Simulation summary

Compound, Symmetry, Method, Specific surface energy [J/m2]
O2 Pb1 Zr2(1 0 5) surface, No. 139, r2SCAN, 1.02